compound  symmetry  case  method  remark  result
CoCuLuP2  I-4m2  (100) slab, 3.8 Å thick film  DFT-PBEsol  -  vacuum work function 4.56 eV
AlCr2  P-3m1  (10-10) slab, 7.0 Å thick film  HISS  -  calculated band gap 0.00 eV
OsLiF6  R-3  (10-10) slab, 4.6 Å thick film  WC  -  E_vac − E_VBM 7.28 eV
Mn3B2  P4/mbm  (101) slab, 6.4 Å thick film  DFT (r2SCAN)  doubtful  vacuum work function 4.26 eV
Ga2In2BAs5  R3m  (11-20) slab, 6.0 Å thick film  hybrid DFT (HSE06)  -  E_vac − E_VBM 4.93 eV
Ba2LaTaO6  R-3  Hf substituting for Ba, 25% Hf  hybrid DFT (HSE06)  -  ⟨d⟩ from the doped site to its 3 NNs 2.194 Å; relative change in volume per atom -4.954 %
Cu3CaO4  Pm-3n  neutral calcium vacancy (VCa), 32-atom host supercell  DFT (r2SCAN)  -  N(E) within ~0.4 eV of EF 0.404 states/eV per atom
ZnRh4Hf2Sc  R-3m  (10-10) slab, 5.2 Å thick film  HSE12s  -  calculated band gap 0.00 eV
Y4Mg5Sr  P4/mmm  lutetium-on-yttrium substitution (LuY) (next to 8 Mg and 6 Y), 1 out of 16  r2SCAN+SOC  -  N(E) within ~0.4 eV of EF 0.931 states/eV per atom
TiTa2Ru5Al2  P4/mmm  Fe substituting for Ru (next to 8 Al), 10% Fe  DFT-PBEsol  -  N(E) within ~0.4 eV of EF 0.528 states/eV per atom
Zr2HfSrN4  R3m  -  DFT (r2SCAN)  -  a-axis length 3.285 Å; c lattice constant 33.61 Å
HgRb2O2  I4/mmm  gallium-on-mercury substitution (GaHg), 1 out of 9  DFT-PBEsol  -  net spin magnetisation per cell 1 Bohr magnetons; largest local magnetic moment (spin contribution) 0.122 Bohr magnetons
Sn4Cu2Pd  R-3m  (10-11) slab, 3.7 Å thick film  DFT-PBEsol  -  surface formation energy 0.73 J m-2
Sn2Co  I4/mcm  arsenic-on-cobalt substitution (AsCo), 1 out of 8  DFT-PBEsol  -  N(E) within ~0.4 eV of EF 0.575 states/eV per atom
Al4MgSr  P-3m1  silver-on-magnesium substitution (AgMg), 1 out of 9  hybrid DFT (HSE06)  -  energy of substitution 0.41 eV
Co7Ge3  C2/m  (100) slab, 12.0 Å thick film  MACE-MPA-0 (machine-learned potential)  -  surface formation energy 1.55 J m-2
PbRaTeO6  P312  (11-20) slab, 8.3 Å thick film  HSE12s  doubtful: it includes the strain energy of another functional's geometry  surface formation energy 0.95 J m-2
α-PbO2  Pbcn  Nb substituting for Pb, 12.5% Nb  DFT-PBEsol  -  calculated highest occupied to lowest unoccupied eigenvalue gap 0.000 eV
GaAl7P4As4  P1  -  DFT-PBEsol  -  calculated max. energy gap near EF 1.247 eV; calculated highest occupied to lowest unoccupied eigenvalue gap 1.247 eV
Ni9Mn2Sb  P4/mmm  silicon-on-antimony substitution (SiSb), 1 out of 4  PBEsol+DMFT  -  largest lasting magnetic moment of any d shell in the paramagnetic regime 3.411 Bohr magnetons; maximum short-time (τ = 0) d-shell moment 3.599 Bohr magnetons
ZnCu6Pt  P-6m2  silver-on-copper substitution (AgCu) (site 1 of 2), 1 out of 18  HISS  -  N(E) within ~0.4 eV of EF 0.245 states/eV per atom
Bi2MnGeS6  R3  antimony-on-bismuth substitution (SbBi) (site 1 of 2), 1 out of 6  SevenNet-l3i5 (machine-learned potential)  not the ground state  energy of substitution 0.29 eV
wolframite InTaO4  P2/c  H substituting for O (next to 1 In and 2 Ta), 6.25% H  DFT (r2SCAN)  -  a-axis length 4.879 Å; b 5.799 Å; c lattice constant 5.171 Å; ⟨d⟩ from the doped site to its 3 NNs 2.096 Å; relative change in volume per atom 0.807 %
Cr3Ca2O8  C2/m  (110) slab, 15.3 Å thick film  DFT-PBEsol  -  mean nearest-neighbour distance 1.894 Å; film thickness measured between the outermost atomic centers 14.16 Å; shortest interatomic distance d_min 1.654 Å